Simulation summary

| formula | symmetry | theory | remark | energy difference ΔE with respect to the zincblende phase [meV/atom] |
|---|---|---|---|---|
| cadmium(II) sulfide (CdS) | P-6m2 | LDA | doubtful: it includes the strain energy of another functional's geometry | 291.7 |
| cadmium(II) oxide (CdO) | P6_3/mmc | PBE+D3(BJ) | - | 278.1 |
| rock-salt SiC | Fm-3m | non-SCC DFTB (tight binding) | - | 901.1 |
| NiAs-type beryllium sulphide | - | LDA | doubtful: it includes the strain energy of another functional's geometry | 385.8 |
| boron phosphide (BP) | P6_3/mmc | PET-OMAD-S (machine-learned potential) | - | 1144 |
| super-Cmcm indium(III) antimonide | - | LDA | doubtful: it includes the strain energy of another functional's geometry | 55.40 |
| gallium(III) phosphide (GaP) | R-3m | RPBE+D3 | - | 109.4 |
| wurtzite magnesium selenide | P6_3mc | PBEsol | - | -5.74 |
| zinc(II) selenide (ZnSe) | P6_3/mmc | PET-OMat-S+D3(BJ) (machine-learned potential) | - | 255.1 |
| rock-salt aluminum arsenide | - | GFN1-xTB (tight binding) | - | -84.15 |
| wurtzite beryllium selenide | - | MACE-MPA-0 (machine-learned potential) | - | 3.31 |
| wurtzite AlN | P63mc | PBE | - | -21.35 |